Computed values

gaseous MoCl(OEt), name: chloro(ethoxo)molybdenum | PBE0-D3(BJ)//ωB97X-D3(BJ) (remark: not checked against measurements) | vertical IP 7.76 eV | adiabatic ionization energy 7.30 eV | electron affinity at the fixed neutral geometry 0.66 eV | EA (adiabatic) 1.45 eV | anion vertical electron detachment energy (VEDE) 2.03 eV